Computed values

AlH2(Me-amd) adsorbed on Al/Ru-terminated RuAl(110), Me-amd: N,N'-dimethylacetamidinate by rev-vdW-DF2 -> d_min(Al–Ru), adsorbate Al to surface Ru 2.49 angstrom, minimum Al-Al bond length between adsorbate and surface 2.94 angstrom, d_min(H–Ru), adsorbate H to surface Ru 1.67 angstrom, d_Al–N of the adsorbed species 1.93 angstrom, maximum C–N bond distance in the adsorbate 1.44 angstrom, d_Al–C of the adsorbed species 2.36 angstrom